Calculated properties

crystal	case	method	remark	passivation reaction energy (negative if exothermic) exchanging atoms with N2 molecules and Ge (Fermi level at mid-gap of Si0.75Ge0.25) [eV]
Ge dangling bond (backed by two Si and one Ge) with N in place of the Ge near the interface of SiO2 on relaxed Si0.75Ge0.25(001)	0.9 Å into the Si0.75Ge0.25 from interface 1	HSE	one site in one model; not checked against measurements	-0.59